{"formula": "two-atom system of uncharged Kr and Ru in free space", "case": "lowest unrestricted SCF solution located", "xc": "scalar-relativistic r2SCAN", "remark": "the basis may hold a barely bound electron too tightly; spin-contaminated, so the true ground state's may differ", "net unpaired electron count at an internuclear distance of 0.35 Å": 0.00}
{"formula": "NH2/NH-terminated amorphous Si3N4 (4.3 NH2/nm², 4.3 NH/nm²)", "case": "reaction N-[C3H7Cl2Si]* + MoCl5 → N-MoCl4* + [C3H7Cl2Si]Cl at a full inhibitor layer of trichloro(propyl)silane (bound by Si(nPr)Cl3 + H* → SiC3H7Cl2* + HCl; 2.6 per nm²), less one molecule per cell,, at a gas pressure of 10 Pa, in a 1.16 nm² simulation cell", "xc": "transition-state theory on rev-vdW-DF2//r2SCAN+rVV10", "remark": "not checked against measurements; from a constrained structure, not a true saddle; its edge-sharing tetrahedra may be unusually reactive; one patch of a glass that a learned potential made; the separated products may be too high; the slab has a lower form; with estimated vibrations", "log10 of the net turnover frequency in s⁻¹ at 250 °C, neglecting competing reactions": -19.3, "log10 of the net turnover frequency in s⁻¹ at 400 °C, neglecting competing reactions": -15.5, "log10 of the net turnover frequency in s⁻¹ at 550 °C, neglecting competing reactions": -13.0}
{"formula": "CH3-terminated Si(111) (one CH3 per top-layer Si)", "case": "etch step (*Si)3Si(CH3) + H2O(g) + H2O(g) → (*Si)2Si(CH3)(OH) + *SiH + H2O(g) (H2O breaking the Si-Si back bond, with a second H2O as the proton's relay), simulation cell of 1.15 nm²", "xc": "r2SCAN+rVV10", "remark": "the saddle covers only a later part of the step", "Si-O distance at the transition state (a bond that the reaction forms) [Å]": 2.17, "O-H distance at the transition state (a bond that the reaction forms) [Å]": 1.29, "Si-H distance at the transition state (a bond that the reaction forms) [Å]": 1.57, "O-H distance at the transition state (a bond that the reaction breaks, shorter of two) [Å]": 1.10, "O-H distance at the transition state (a bond that the reaction breaks, longer of two) [Å]": 2.28, "TS bond distance of the Si–Si bond cleaved in the reaction [Å]": 3.08}
{"formula": "one W atom on free-standing monolayer 1T-SnS2 with one S vacancy in the upper face", "xc": "HSE06+rVV10 on r2SCAN+rVV10 geometries", "remark": "not checked against measurements; may not be converged", "activation energy for penetration of the sheet from its lowest-energy site [eV]": 3.55}
{"formula": "WC", "sg": "P-6m2", "case": "freestanding 1.17-nm-thick (11-20)-oriented thin film, number of atomic layers: 8, T: 300 K, transport axis: [0001]", "xc": "PBEsol + non-self-consistent spin-orbit coupling on rescaled r2SCAN geometries", "remark": "not checked against measurements; functionals differ widely on its moments", "ballistic conductance per unit width [G₀/nm]": 7.03, "ballistic Landauer conductance per cross-sectional area G/A [×10¹⁵ S/m²]": 0.469, "bulk-normalized ballistic conductance per area": 1.96, "σ/σ_bulk (same constant τ)": 1.36}
{"formula": "Si0.5Ge0.5(100) surface with OH bound to the Si atom and H to the Ge atom of each dimer, on alternating sides of the row", "case": "reacted acetic acid (inserted into a surface Ge-Si bond), θ = 0.82 nm⁻²", "xc": "r2SCAN on r2SCAN+rVV10 geometries", "remark": "one random arrangement of the alloy; other products may be lower", "change in the vacuum energy level from the adsorbate-free to the adsorbate-covered surface [eV]": -0.16}
{"formula": "amorphous InGaZnO4 of low density (4.75 g/cm³)", "case": "Zn atom (neighbours O at 1.83, 1.90 and 2.06 Å; nearest metal In at 2.86 Å), defect-free, quenched sample 6", "xc": "LAK ΔSCF on r2SCAN geometries", "remark": "not checked against measurements; a learned potential made the glass", "core-electron binding energy shift ΔCEBE of Zn 2p from the Zn mean in the defect-free film [eV]": 0.52}
{"formula": "amorphous Al2O3 with 7.2 OH per 100 Å² of surface", "case": "reaction AsH3 → AsH2* + H* (with the H going to the surface's O), at a gas pressure of 10 Pa, in a 1.11 nm² simulation cell", "xc": "transition-state theory on rev-vdW-DF2//r2SCAN+rVV10", "remark": "this method missed its lab check on sticking probabilities; a lower path may exist; one patch of a glass that a learned potential made; the slab has a lower form", "Arrhenius activation energy of the reaction from the adsorbed state at 250 °C [eV]": 1.18, "log10 of the rate constant from the adsorbed state in s⁻¹ at 250 °C": 1.2, "log10 of the reverse rate constant in s⁻¹ at 250 °C": 5.8, "log10 of the forward rate per site in s⁻¹ at 250 °C, ignoring the reverse reaction": -7.2}
{"formula": "BN", "sg": "F-43m", "case": "interstitial Mo", "xc": "DD-RSH-CAM", "remark": "a lower state may be missing; less sure for a partly filled d or f shell; a charge may not be stable; this method missed its lab check", "(4+/3+) CTL above the VBM [eV]": 0.05, "(4+/3+) CTL below the CBM [eV]": 6.49, "(3+/2+) CTL above the VBM [eV]": 2.01, "(3+/2+) CTL below the CBM [eV]": 4.53}
{"formula": "wurtzite AlN co-doped with Ga (12.5% of cation sites) and La (12.5% of cation sites)", "case": "σ = 0, single SQS configuration, Al36Ga6La6N48", "xc": "LDA", "remark": "the same calculation in r2SCAN+rVV10 missed its lab check", "thickness-extensional coupling factor squared, k_t² [%]": 7.1}
{"formula": "anatase TiO2(101) fluorinated to 10.3 F per nm²", "case": "ligand transfer F* + SiCl4 → Cl* + SiFCl3, which hands Cl to a top Ti atom (originally bonded to 4 O and 2 F), surface area of 1.16 nm² per cell", "xc": "r2SCAN+rVV10", "remark": "this method missed its lab check on barriers", "forward activation barrier starting from the adsorbed reactant [eV]": 1.36, "energy of the transition state relative to the isolated reactants [eV]": 1.00, "activation energy of the reverse reaction, measured from the adsorbed products [eV]": 1.71, "effective barrier including desorption, defined as the largest rise from any state to a later state [eV]": 1.36}
{"formula": "two-atom system of uncharged Sc and Cs in free space", "case": "lowest-energy electronic solution found, vs. two non-interacting atoms", "xc": "scalar-relativistic LDA", "remark": "not checked against measurements", "interaction energy ΔE_int at 0.25 Å [eV]": 11556.2, "interaction energy ΔE_int at 0.3 Å [eV]": 7434.5, "interaction energy ΔE_int at 0.35 Å [eV]": 5021.4, "interaction energy ΔE_int at 0.4 Å [eV]": 3536.9, "interaction energy ΔE_int at 0.45 Å [eV]": 2579.0, "interaction energy ΔE_int at 0.5 Å [eV]": 1910.8}
{"formula": "zinc-blende BAs", "case": "Zn interstitial, defects of charge +2 at 1×10²⁰ cm⁻³, 300 K, single-mode relaxation time approximation, no scattering by free electrons or holes", "xc": "HSE06 (partly with r2SCAN force constants) + T-matrix and Boltzmann transport", "remark": "the same calculation in r2SCAN missed its lab check on dopants that give free carriers", "frequency below which phonons carry 50% of the heat [THz]": 2.1, "mean free path below which phonons carry 50% of the heat [nm]": 710}
{"formula": "CaNi2Si", "sg": "P63/mmc", "xc": "r2SCAN + Boltzmann transport", "remark": "this method missed its lab check", "electron mean free path λ along a at 295 K, from the ρλ product and the phonon-limited resistivity [nm]": 8.84, "electron mean free path λ along c at 295 K, from the ρλ product and the phonon-limited resistivity [nm]": 7.49, "current-weighted electron mean free path along the a axis at 295 K [nm]": 9.31, "current-weighted average electronic mean free path in the c direction at 295 K [nm]": 9.57}
{"formula": "La-for-W substitution in a freestanding 2H-phase WSe2 monolayer", "xc": "HSE06", "remark": "a lower bound, as the guest's own compounds aren't counted; not checked against measurements", "formation energy when neutral (W-rich, with La from double-hcp La) [eV]": 1.28, "formation energy when neutral (Se-rich, with La from double-hcp La) [eV]": -0.66}
{"formula": "F_O in orthorhombic Hf0.5Zr0.5O2 between TiN(111) electrodes with 5.6 extra O per nm²", "case": "sheet concentration of 6.3×10¹³ cm⁻² in orthorhombic-phase Hf0.5Zr0.5O2, 7.1 Å from the electrode's outer atomic plane at interface 1, site with bonds to 2 Hf and 1 Zr", "xc": "r²SCAN", "remark": "one site in one model; not checked against measurements", "formation energy at the metal gate Fermi level, chemical potentials from F2 and O2 molecules [eV]": 0.86}
{"formula": "cyclo[C(CH)CHCHCHCH]* + O* → cyclo[C(C)CHCHCHCH]* + OH* on Ir(211)", "xc": "RPBE//rev-vdW-DF2", "remark": "not checked against measurements", "energy of reaction with all species adsorbed separately [eV]": -0.20}
{"formula": "amorphous indium gallium zinc oxide with an atomic ratio of In:Ga:Zn = 1:1:2", "case": "O atom (bonded to 2 In and 1 Ga at 1.86 to 2.09 Å), melt-quench model no. 3, without defects", "xc": "r²SCAN", "remark": "such values missed their lab check; a learned potential made the glass", "oxygen-17 quadrupolar coupling C_Q [MHz]": 5.33, "EFG asymmetry parameter η": 0.29}
{"formula": "monoclinic (P21/c) HfO2 with In on 12.5% of the cation sites and Nb on 12.5% of the cation sites", "case": "stress-free, one quasi-random Hf24In4Nb4O64 cell", "xc": "HSE06", "remark": "not checked against measurements", "smallest pseudocubic lattice constant [Å]": 5.119, "intermediate pseudocubic lattice parameter [Å]": 5.157, "longest cell edge in the pseudocubic setting [Å]": 5.312}
{"formula": "one Ni atom on a free-standing 1H-MoSe2 monolayer with an Se tetravacancy, two adjacent sites vacant in both the top and bottom faces", "case": "where the atom settles on the sheet", "xc": "r2SCAN+rVV10", "Bader charge of Ni [e]": -0.04, "site-projected moment of Ni (Hirshfeld scheme) [Bohr magnetons]": 0.00, "net spin moment [Bohr magnetons]": 0, "minimum Ni–Mo distance [Å]": 2.34, "minimum Ni–Se distance [Å]": 2.41}
{"formula": "wurtzite AlN with In on 16.7% of the cation sites", "case": "(0001) film at +1% biaxial strain, one quasi-random Al40In8N48 cell", "xc": "r²SCAN", "remark": "not checked against measurements", "c-axis longitudinal acoustic velocity with piezoelectric stiffening [km s⁻¹]": 9.39}
{"formula": "step H2* + O* → OH* + H* on Mo(110) with a preadsorbed O coverage of 8.0 nm⁻²", "case": "in-plane cell area 1.12 nm²", "xc": "optB88-vdW//rev-vdW-DF2", "remark": "not checked against measurements", "energy of reaction with all species adsorbed separately [eV]": -0.13}
{"formula": "the gas-phase reaction Al(CH2CHCH2)(C2H5)2 → Al(CH2CHCH2)(C2H5) + C2H5", "xc": "a collision-limit estimate on CCSD(T)//PBE0-D3(BJ) with Lindemann falloff", "remark": "not checked against measurements", "log10 of an upper bound on the rate constant in s⁻¹ at 300 °C, in 100 Pa of N2": -8.4}
{"formula": "rutile SnO2", "sg": "P42/mnm", "case": "Mg at the Sn position, charge -1, spin 1/2, about Cs symmetry, nucleus: Sn with 6 O at 2.01 to 2.14 Å, 2.14 Å from the atom with the most spin", "xc": "HSE06", "remark": "the isotropic part lacks core polarization", "isotropic component of the tin-119 hyperfine tensor [MHz]": 137, "anisotropic ¹¹⁹Sn hyperfine coupling constant b (A∥ = a + 2b) [MHz]": 5.59}